Simulation summary

Calculations on Ba5LaTh25P32 (space group P2/m) (species: Ba) with DFT-r2SCAN yield an energy to give off solid Ba of 1.91 eV per Ba atom and a mass fraction released as Ba in the first step of 9.0 %.